Simulation summary

compound; space group; measured; method; remark; total magnetic moment per atom [Bohr magnetons per atom]
Na3TlBi2; I41/amd; -; DFT (r2SCAN); -; 0.00
PbLaO2(NO3); Cm; -; vdW-DF-cx; -; 0.00
trirutile F6FeLiMg; P4_2nm, #102; -; r2SCAN+U; the magnetic order is undecided; 0.56
Co5Cs7I21; F-43m, #216; -; r2SCAN+rVV10; the magnetic order is undecided; 0.09
BiLiMgPd; F-43m, #216; -; DFT (r2SCAN); -; 0.00
Li8Pd9Pb3; R-3m; -; DFT (PBE); -; 0.00
AgBa2O3; Immm, #71; -; hybrid DFT (HSE06); -; 0.00
Rb2(OH)2·H2O; P1, #1; -; r2SCAN+rVV10; -; 0.00
spinel MgS4Ti2; -; -; DFT (r2SCAN); the magnetic order is undecided; 0.29
BKS2; C2/c, #15; -; r2SCAN+rVV10; -; 0.00
Fe2Hf2Ta2O11; P-1; -; DFT (PBE); -; 0.00
K2PdSe2; Immm; -; hybrid DFT (HSE06); -; 0.00
AgCl4K; I4/mcm, #140; -; DFT (PBE); -; 0.00
BiAcTe; I4/mmm; -; DFT (PBE); -; 0.00
Yb3InF; Pm-3m; -; DFT (r2SCAN); -; 0.00
AsFeP; Pmn2_1, #31; -; DFT (r2SCAN); -; 0.00
Bi2Gd6Os; P-62m, #189; -; r2SCAN+rVV10; the magnetic order is undecided; 5.24
TaVW2; Immm, #71; -; DFT (r2SCAN); -; 0.00
tetragonal SeTl; -; -; DFT (PBE); -; 0.00
F6PbTh; Cmme, #67; -; r2SCAN+rVV10; -; 0.00
LiNbO3-type NiO3Pb; -; -; DFT (r2SCAN); -; 0.00
Cu6S4Tl; I4/mmm, #139; -; DFT (r2SCAN); -; 0.00
BGaMn3; Pm-3m, #221; -; DFT (r2SCAN); -; 1.93
kesterite CdCu2GeS4; I-4, #82; -; hybrid DFT (HSE06); -; 0.00
AsMn3Rh4; R-3m, #166; -; DFT (r2SCAN); -; 1.75
Cl6Cu2Sr; P-1, #2; -; r2SCAN+rVV10; -; 0.00
Fe3O4; C2/m, #12; Fe3O4 (magnetite): saturation moment per atom 0.586 μB (saturation moment per formula unit, 0 K); hybrid DFT (HSE06); -; 0.57
Fe2Mn3Se6; C2, #5; -; DFT (r2SCAN); -; 0.00
Ti2VC3; I4/mmm; -; DFT (PBE); -; 0.00
Al2Bi2Cr2O9; Pbam, #55; -; DFT (r2SCAN); -; 0.00
Cl2Cr; I4/mmm, #139; -; DFT (PBE); -; 0.00
CaLaFeAs4; Fmm2; -; DFT (r2SCAN); -; 0.00